Simulation summary

Al₄Co₈FeSc₃ (space group I4/mmm, no. 139) was studied in GGA-PBEsol, where its net magnetization equals 0.31 μB/atom.